Sc3GeO (Pm-3m); DFT (PBEsol) (remark: without LO-TO splitting); highest zone-center phonon 530 cm-1
1T-HfTe2 (P-3m1); rVV10 (remark: without LO-TO splitting); highest zone-center phonon 169 cm-1
KAuF6 (R-3); BEEF-vdW; elastic constant C13 9.59 GPa; elastic constant C33 42.75 GPa; elastic constant C44 7.04 GPa; Poisson's ratio (Hill average) 0.293; longitudinal speed of sound in a polycrystal 2.708 km/s; transverse speed of sound in a polycrystal 1.465 km/s
Na2BeGeSe2S2 (C2); DFT (r2SCAN); electron effective mass 1.89 m_e
wurtzite BeS; PET-OMAD-S (machine-learned potential); shear modulus (Hill average) 63.68 GPa; Young's modulus (Hill average) 155.2 GPa; highest zone-centre vibration of the computed cell 638.7 cm⁻¹; Poisson's ratio (Hill average) 0.219; longitudinal speed of sound in a polycrystal 8.582 km/s; transverse speed of sound in a polycrystal 5.149 km/s
CoNiB2 (Amm2); hybrid DFT (HSE06); density of states within about 0.2 eV of the Fermi level 0.320 states/eV per atom; mean Fermi velocity 5.143 10⁵ m/s; shear modulus (Hill average) 151.5 GPa; Young's modulus (Hill average) 390.7 GPa; Poisson's ratio (Hill average) 0.289; longitudinal speed of sound in a polycrystal 8.223 km/s
TiNi4 (I4/m); optB88-vdW (remark: doubtful: it includes the strain energy of another functional's geometry); formation energy -0.3 eV/atom
Zr3Rh (Pm-3n); AM05; density of states within about 0.2 eV of the Fermi level 1.254 states/eV per atom